Computed values

Compound & Space group & System & Functional & Remark & Result & measured \\
\hline
Si$_3$SrZn$_4$ & P4/mmm & Si$_{Zn}$ (q = 0) defect, 32-atom cell & HSE06 & - & average DOS within approximately ±0.4 eV of the Fermi level 0.155 states/eV per atom & - \\
(010) AgBi$_2$FO$_3$ surface & P2$_1$/m & 7.1 Å film & HSE06 & - & E$_{surf}$ 0.24 J m-2 & - \\
B2PSb & R3m & (11-20) surface, 8.6 Å film & LDA & - & electron affinity (EA) 4.92 eV & - \\
LuMgNi$_9$Y & R3m & - & optB88-vdW & doubtful: it includes the strain energy of another functional's geometry & enthalpy of formation -0.41 eV per atom & - \\
CuZnCdInS4 & I-4 & - & HSE06 & - & hole conductivity effective mass (directional harmonic mean) 0.573 mₑ; ΔE$_{mix}$ vs. I-42m CuCd$_2$InS$_4$ and I-42m CuZn$_2$InS$_4$ 0.420 meV/atom & - \\
AlO$_6$Sc$_2$V & R3 & N$_{O}$ defect (site 2 of 2), 4.17% N & HSE06 & - & unit-cell edge length a 5.127 Å; c-axis length 13.59 Å; ⟨d⟩ from the doped site to its 4 NNs 2.044 Å; volume change per atom -0.071 % & - \\
(11-20) AlCaGaIr surface & R3m & 4.3 Å film & vdW-DF-cx & - & average DOS within approximately ±0.2 eV of the Fermi level 0.541 states/eV per atom & - \\
perovskite zinc metagermanate & Pnma & Ga$_{Ge}$ defect, 1 in 8 & r2SCAN & - & substitution energy E$_{sub}$ 1.25 eV & - \\
AuBi$_3$Pd$_{12}$ & P4/mmm & Ag$_{Pd}$ defect (site 2 of 5), 1 in 24 & r2SCAN & - & unit-cell edge length a 4.104 Å; c-axis length 16.07 Å; ⟨d⟩ from the doped site to its 12 NNs 2.893 Å; volume change per atom 0.672 % & - \\
(110) BeN$_2$OSr$_3$ surface & P4/mmm & 5.3 Å film & BEEF-vdW & doubtful: it includes the strain energy of another functional's geometry & E$_{surf}$ 0.55 J m-2 & - \\
(010) B$_2$MoNi surface & P2$_1$/m & 12.1 Å film & PBEsol & - & work function Φ 5.01 eV & - \\
MoTaW$_2$ & Imm2 & W$_{Mo}$ (q = 0) defect, 36-atom cell, from the pure elements & HSE06 & doubtful: it includes the strain energy of another functional's geometry & defect formation enthalpy ΔH$_f$ 0.05 eV & - \\
Mg5STeSe3 & Cm & - & HSE06 & - & average distance between Se and its 4 nearest neighbours 2.579 Å; average distance between Te and its 4 nearest neighbours 2.755 Å & - \\
ordered In$_{0.5}$Ga$_{0.25}$Al$_{0.25}$P & Pc & In$_{P}$ (q = 0) defect (next to 1 Al, 2 Ga and 1 In), 32-atom cell & r2SCAN & doubtful: the moment doesn't fit the electron count, so bands are partly filled on this k-mesh & theoretical maximum gap around the Fermi energy 0.221 eV; theoretical occupied-unoccupied gap 0.000 eV & undoped In0.5Ga0.25Al0.25P (alloy, F-43m): band gap = 2.25 eV (disordered alloy, at direct-indirect crossover composition) \\
Li2MgTiO4 & I-4m2 & (100) surface, 8.1 Å film & WC & doubtful: it includes the strain energy of another functional's geometry & E$_{surf}$ 0.76 J m-2 & - \\
baddeleyite-type titanium dioxide & - & Y$_{Ti}$ defect, 12.5% Y & PBEsol & - & theoretical maximum gap around the Fermi energy 2.464 eV; theoretical occupied-unoccupied gap 0.000 eV & undoped TiO2 (anatase, I41/amd): band gap = 3.2 eV (bulk) \\